Computed values

compound & symmetry & system & theory & remark & D(E) averaged from about 0.4 eV below to about 0.4 eV above E$_{F}$ [states/eV per atom] \\
\hline
PdAgF4 & C2/c & S substituting for F (2-fold site), 1 in 16 & DFT-r2SCAN & - & 0.392 \\
hexagonal Rh$_{3}$Sn & P6$_{3}$/mmc, #194 & Sn$_{\mathrm{Rh}}^{×}$ center, 24-site supercell & DFT-HSE06 & - & 0.501 \\
tetragonal HfTi$_{2}$N$_{3}$ & P4/nmm, #129 & V$_{\mathrm{Hf}}^{×}$ center, 48-site supercell & DFT-r2SCAN & - & 0.348 \\
tetragonal SrMg$_{2}$SnSi & I4mm, #107 & - & DFT-HSE06 & - & 0.251 \\
NbPtCu4 & F-43m & neutral Cu vacancy, 24-atom cell & rMS-RPBEl & doubtful: the average over energy may be far from the value at the Fermi level itself, and can even change the other way & 0.446 \\
trigonal Hf$_{2}$TiS$_{2}$Se$_{4}$ & P$\bar{3}$m1, #164 & - & MVS & doubtful: the average over energy may be far from the value at the Fermi level itself, and can even change the other way & 0.171 \\
tetragonal PtPd$_{9}$Bi$_{2}$ & P4/mmm, #123 & V$_{\mathrm{Bi}}^{×}$ center, 24-site supercell & DFT-r2SCAN & - & 1.109 \\
tetragonal Ru$_{2}$Al$_{3}$ & I4/mmm, #139 & - & DFT-HSE06 & - & 0.197 \\
D019 Ni$_{3}$In & - & vanadium on the In site, doped with 25% vanadium & DFT-PBEsol & doubtful: the average over energy may be far from the value at the Fermi level itself, and can even change the other way & 1.082 \\
monoclinic In$_{2}$Al$_{2}$N$_{3}$P & Pm, #6 & V$_{\mathrm{N}}^{×}$ center (site 1 of 3), 32-site supercell & TASK & - & 0.101 \\
tetragonal CaRhSi & P4/nmm, #129 & - & r2SCAN+rVV10 & - & 0.478 \\
orthorhombic In$_{4}$N$_{2}$AsSb & Pmm2, #25 & V$_{\mathrm{As}}^{×}$ center, 32-site supercell & DFT-HSE06 & - & 0.108 \\
ZrTiSe4 & P2/m & Bi substituting for Se (next to 2 Ti and 1 Zr), 25% Bi & r2SCAN+D3(BJ)+SOC & - & 0.515 \\
hexagonal Mg$_{3}$Pt$_{2}$Sn$_{2}$ & P6$_{3}$/mmc, #194 & Cu$_{\mathrm{Mg}}$ center (11-fold site), 1 out of 18 & HSEsol & - & 0.262 \\
orthorhombic Sr$_{2}$CaIr & Pnma, #62 & V$_{\mathrm{Ir}}^{×}$ center, 32-site supercell & DFT-HSE06 & - & 0.512 \\
Sr5Pb3F & Fmmm & In substituting for Pb (9-fold site), 1 in 12 & DFT-HSE06 & - & 0.469 \\